Computed values

- La-substituted Al0.67Sc0.33N in the zinc blende structure, with a La cation site fraction of 16.7%, stress-free, one quasi-random Al24Sc16La8N48 cell: r2SCAN (remark: not checked against measurements) cell length a 4.724 Å
- amorphous Al2O3 with 7.2 OH per nm², reaction C2H2N3* + H* → triazole at a full inhibitor layer of 1,2,4-triazole (bound by triazole + OH* → C2H2N3* + H2O; 2.7 per nm²), 1.11 nm² cell: transition-state theory on optB88-vdW//r²SCAN+rVV10 (remark: r2SCAN+rVV10 missed its lab check on layers' densities and losses; one patch of a glass that a learned potential made; the slab has a lower form; with estimated vibrations) common logarithm of the forward-reaction rate coefficient in s⁻¹ at 250 °C -7.6
- tantalum silicide TaSi2 [P6_222], vacancy-assisted molybdenum migration, on Ta's site, paired with a vacancy of Ta: r2SCAN q_Bader(Mo) at the transition state 0.28 e, μ(Mo) at the transition state 0.0 μ_B, relaxation volume at the saddle point 1.0 Å^3, closest Mo-Si contact in the saddle-point configuration 2.57 Å, closest Mo-Ta contact in the saddle-point configuration 3.27 Å
- substitutional W on Co sites at the Σ11 (113)[1-10] STGB in fluorite CoSi2, 1.07 solute atoms per nm²: LAK + Landauer transport (remark: the same calculation in r2SCAN missed its lab check on pure metals' clean boundaries; may not be converged) added area-specific resistance vs. the undoped boundary -0.23 fΩ m², area-specific resistance 1.83 fΩ m², average reflection probability R 59.2 %, G/A (Landauer) 0.3239 ×10¹⁵ S/m²
- isolated F atom on a freestanding graphene monolayer with a single C vacancy defect: transition-state theory on r²SCAN+rVV10 (remark: not checked against measurements; only between two bound sites, not for getting free; rough, by a factor of ten or more; no tunnelling) log10 of the rate constant in s⁻¹ for crossing the barrier through the sheet from the landing site at 25 °C -33.4, log10 of the prefactor for crossing the barrier through the sheet in s⁻¹ (from where it lands, 25 °C) 12.9, log10 of the rate constant in s⁻¹ for crossing the barrier through the sheet from the landing site at 400 °C -7.6, log10 of the prefactor for crossing the barrier through the sheet in s⁻¹ (from where it lands, 400 °C) 12.9
- non-crystalline InGaZnO4 formed by cooling at 270 kelvin per picosecond, O atom (bonded to 1 In and 2 Ga at 1.84 to 2.06 Å), defect-free, quenched sample 2: r2SCAN (remark: such values missed their lab check; a learned potential made the glass) ¹⁷O C_Q 5.60 MHz, quadrupolar asymmetry 0.39
- ZrB2 [P6/mmm], AlB2-type structure, in shear on (11-22) along [11-2-3], other stresses relaxed: r2SCAN stiffness of the softest long-wavelength acoustic mode at a shear strain of 14% 114.8 GPa, stiffness of the softest long-wavelength acoustic mode at a shear strain of 17.5% 19.8 GPa
- tetragonal (P42/nmc) Hf0.5Zr0.5O2 with Mg on 3.12% of the cation sites and compensating vacancies on 1.56% of the O sites, stress-free, one quasi-random Zr16Hf15MgO63 cell: PBEsol (remark: the same calculation in r2SCAN+rVV10 missed its lab check; the cell is held, and may deform if free; functionals disagree widely) average clamped static dielectric constant 68.9, minimum principal value of the static relative permittivity tensor at fixed strain 20.1, intermediate principal static dielectric constant at constant strain 85.7, largest principal static dielectric constant at fixed strain 101.0
- gas-phase dissociative ionization e⁻ + Si(nPr)(OMe)2 → Si(nPr)(OMe)⁺ + OCH3 + 2 e⁻: B2GP-PLYP-D3(BJ)//ωB97X-D3(BJ) (remark: not checked against measurements) thermochemical onset at 0 K 10.95 eV
- bare W(110), inhibitor layer of dichlorodimethylsilane (bound by SiMe2Cl2 → SiC2H6* + 2 Cl*), 1.48 nm² cell: rev-vdW-DF2//r²SCAN+rVV10 (remark: r2SCAN+rVV10 missed its lab check on layers' densities and losses; its electronic state is in doubt) full-layer coverage, until sites run out or further molecules gain over 0.7 eV less than the first 2.0 molecules per nm²
- amorphous SiO2 with 4.1 OH per nm², reaction [C2H3O2]* + MoO2Cl2 → Cl* + [C2H3O2]MoO2Cl at a full inhibitor layer of acetic acid (bound by AcOH + OH* → C2H3O2* + H2O; 3.4 per nm²), less one molecule per cell,, 1.45 nm² cell, gas at 10 Pa: transition-state theory on ωB97M-V//r²SCAN+rVV10 (remark: not checked against measurements; one patch of a glass that a learned potential made; the slab has a lower form; with estimated vibrations) log10 of the net rate per site in s⁻¹ at 250 °C, ignoring competing reactions -7.4, log10 of the net rate per site in s⁻¹ at 400 °C, ignoring competing reactions -5.9, log10 of the net rate per site in s⁻¹ at 550 °C, ignoring competing reactions -4.9
- gaseous Y(NH2)2, name: diamidoyttrium: ωB97X-D3(BJ) Hirshfeld charge q(Y) 0.56 e, q_Hirshfeld per amido ligand -0.28 e, Hirshfeld spin population ρ_spin(Y) 0.96, Hirshfeld spin population ρ_s of each NH₂ ligand 0.02
- elementary step CH3C(O)CHCHCHCHCH* + * → CH2C(O)CHCHCHCHCH* + H* on Mo(110): rev-vdW-DF2 C-H separation at the saddle point for the dissociating bond 1.46 Å, modulus of the imaginary harmonic frequency of the transition structure on a rigid slab 940 cm-1, net Bader charge of the adsorbate at the transition state -2.22 e, change in forward activation energy on including zero-point energy -0.15 eV
- the gas-phase dissociative ionization e⁻ + Ni(C2Me2)(CO)2 → Ni(CO)2⁺ + MeC≡CMe + 2 e⁻, C2Me2: 2-butyne: ωB97M-V//ωB97X-D3(BJ) (remark: not checked against measurements; far from the other functionals) thermochemical onset at 0 K 8.71 eV
- 2×1 reconstruction of the clean Si(001) surface, reaction SiH3CH3(g) → SiH3* + CH3* (dissociative adsorption; the two halves go to the two atoms of one dimer) at whichever two nearby dimer atoms give the lowest path (bare Si and bare Si), 2.36 nm² cell: transition-state theory on HSE06-D3(BJ)//r²SCAN+rVV10 (remark: r2SCAN+rVV10 missed its lab check on barriers) log10 r (r in s⁻¹ per free site), from the gas phase at 1 Torr and 400 °C -3.1, log10 r (r in s⁻¹ per free site), from the gas phase at 1 Torr and 600 °C -2.0, log10 r (r in s⁻¹ per free site), from the gas phase at 1 Torr and 800 °C -1.2, log10 r (r in s⁻¹ per free site), from the gas phase at 1 Torr and 1000 °C -0.7, log10 of the surface reaction rate constant in s⁻¹, starting from the adsorbed state, at 400 °C 2.5, log10 of the surface reaction rate constant in s⁻¹, starting from the adsorbed state, at 600 °C 4.7
- Gd,Ta co-doped antipolar orthorhombic Pbca HfO2 with 12.5% Gd and 12.5% Ta on the cation sites, stress-free, one quasi-random Hf24Gd4Ta4O64 cell: HSE06 on r²SCAN+rVV10 geometries (remark: not checked against measurements; 4f levels left out) highest occupied state relative to that of the ferroelectric Pca2_1 phase (anion alignment) 0.01 eV, CBM relative to the polar Pca21 phase's CBM, anion-aligned -0.18 eV
- single Mo-for-Al substitution 4.9 Å under the mixed Al–Sc termination of Al3Sc(111): RPBE on rescaled rev-vdW-DF2 geometries (remark: the same calculation in rev-vdW-DF2 missed its lab check on pure metals) Mo_Al defect formation energy with chemical potentials from solid Mo and solid Al 0.97 eV
- amorphous In-Ga-Zn-O (In:Ga:Zn = 2:2:1), In atom (neighbours O at 2.12, 2.14, 2.22, 2.23, 2.24 and 2.29 Å; nearest metal Ga at 3.03 Å; 3.29 Å from the defect) at interstitial H (charge +1; as a hydroxyl; nearest metals Ga at 2.4 Å, In at 2.5 Å, Ga at 2.7 Å, Ga at 2.8 Å and In at 3.2 Å): HSE06 on r²SCAN geometries (remark: such values missed their lab check, which had only other elements; a learned potential made the glass; the sign means little, as η is near 1) ¹¹⁵In quadrupole coupling C_Q (eQV_zz/h) 127 MHz, quadrupolar asymmetry 0.91
- wurtzite-type Al0.67Sc0.33N with gallium substituted on 8.33% of the cation sites, (0001) film at -3% biaxial strain, one quasi-random Al28Sc16Ga4N48 cell, lowest unconstrained path found for polarization reversal in 48 formula units: PBEsol (remark: not checked against measurements) barrier height for polarization switching 71.2 meV per formula unit
- isolated H⁰–Rb⁰ atom pair, lowest electronic state found, spin-unrestricted: scalar-relativistic r²SCAN ⟨S²⟩ at 2 Å 0.00
- amorphous In-Ga-Zn-O (In:Ga:Zn = 3:1:2), In atom (bonded to 5 O and 1 H; to 6 O without the defect; 2.04 Å from the defect) at an O vacancy holding two H (charge 0; as two H on metals; the missing O was bonded to 2 In, 1 Ga and 1 Zn; nearest metals In at 2.1 Å, In at 2.1 Å, Ga at 2.3 Å, Zn at 2.8 Å and Ga at 3.3 Å): LAK on r²SCAN geometries (remark: such values missed their lab check, which had only other elements; a learned potential made the glass; includes a lasting rearrangement of the glass; the sign means little, as η is near 1) ¹¹⁵In quadrupole coupling C_Q (eQV_zz/h) 158 MHz
- ZrCp(NMe2)3 adsorbed on amorphous HfO2 with 6.7 OH per nm², coverage 0.84 per nm², intact: r²SCAN+rVV10 (remark: not checked against measurements; one small patch, and a learned potential made the glass; a bond of the surface opens) adsorption energy E_ads (negative = exothermic) -1.68 eV
- clean NiSi(010) (Pnma setting, b the shortest axis), surface Si atom (bonded to 4 Ni and Si, and to C of the adsorbate; 0.2 Å above the adsorbate-free surface's top heavy atom; one of 2 alike) beside reacted GaEt3 (split into C2H5Ga (on Ni) and 2 × C2H5 (on Si)), coverage 0.89 per nm²: r²SCAN ΔSCF on r²SCAN+rVV10 geometries (remark: its lab check passed, but had no case like this; the thin slab distorts; the surface is metastable, as it has a lower form; other products may be lower) Si 2p3/2 binding energy (referenced to the Fermi level, calibrated to one measured line) 99.19 eV, ΔBE(Si 2p3/2) vs. the substrate peak -0.38 eV, Si 2p3/2 CLS in the initial-state approximation, relative to the substrate peak -0.46 eV, final-state (screening) contribution to the Si 2p3/2 binding energy shift from the substrate line 0.08 eV
- five-coordinate site of α-AlF3(01-12), ligand transfer F* + BBr3 → Br* + BFBr2, which hands Br to a top Al atom (originally bonded to 5 F), 1.92 nm² cell: r²SCAN+rVV10 (remark: the ligand ends on another atom) zero-point energy correction to the reaction energy, from separated reactants to separated products 0.01 eV
- zinc blende SiC, interstitial nitrogen diffusion, path: the lowest for long-range travel, charge 0: r2SCAN (remark: a rival form or path lies close; not checked against measurements) lowest eigenvalue of the saddle-point elastic dipole tensor relative to the orientation-averaged ground state (positive for lattice expansion) -20.1 eV, intermediate principal value of the saddle-point elastic dipole tensor relative to the orientation-averaged ground state (positive = expansive) -4.0 eV, largest principal value of the saddle-point elastic dipole tensor relative to the orientationally averaged ground-state dipole tensor (positive for lattice expansion) 11.4 eV
- interstitial F in amorphous Ga-Zn oxide (Ga:Zn = 5:1), at a site where it rests at charge -1 as a fluoride ion, with F bonded to Ga at 1.96 Å, Zn at 2.04 Å, Fermi level at the conduction band minimum, against ½F2: r2SCAN (remark: a learned potential made the glass; not checked against measurements; one site in one model) E_f (q = -1) -3.68 eV
- CH adsorbed on Hf/N-terminated HfN(100): optB88-vdW//rev-vdW-DF2 (remark: the same calculation in rev-vdW-DF2 missed its lab check; the program warned about an electronic state) E_form using CH4 gas and H2 gas as references 2.08 eV
- one adsorbed Mo atom on a (100)-oriented Cu substrate compressed by 3% along both in-plane directions: transition-state theory on r²SCAN+rVV10 (remark: not checked against measurements) adatom hop rate per path along the easy diffusion direction at 25 °C 1.2e+06 s⁻¹, adatom hop rate per path along the easy diffusion direction at 100 °C 2.2e+07 s⁻¹, adatom hop rate per path along the easy diffusion direction at 250 °C 6.2e+08 s⁻¹, adatom hop rate per path along the easy diffusion direction at 400 °C 3.9e+09 s⁻¹
- Ta replacing Si at the (112)[1-10] STGB in C11b MoSi2, one solute atom per 0.82 nm²: PBEsol (remark: not checked against measurements) Rice-Wang ΔW_sep per solute, no solute migration to a better surface site after cleavage (< 0 embrittling) 0.71 eV
- reaction H2O + Sn(OH)2(CH3)(OSn(OH)2(CH3)) → 2 Sn(OH)3(CH3) in aqueous solution, undissociated molecules at 1 mol/L in pure water, no explicit solvent: LC-ωPBE-D3(BJ)/SMD//B3LYP-D4 (remark: checked against only a few measurements) free energy of reaction ΔG_r (T = 25 °C) -14.0 kJ mol⁻¹
- Cu-Al compound CuAl2 [I4/mcm], H atoms randomly occupying interstitial sites, 11.9 per 100 lattice sites, atoms at rest, averaged over directions: LDA + Kubo-Greenwood on PBEsol geometries (remark: not checked against measurements) residual resistivity ρ_0 19.9 uOhm cm, residual resistivity per unit defect concentration 1.7 μΩ cm per % of sites
- amorphous In-Ga-Zn oxide (In:Ga:Zn = 5:1:3), O atom (bonded to 3 In at 2.07 to 2.12 Å), defect-free, quenched sample 3: LAK on r²SCAN geometries (remark: such values missed their lab check; a learned potential made the glass) ¹⁷O C_Q 4.38 MHz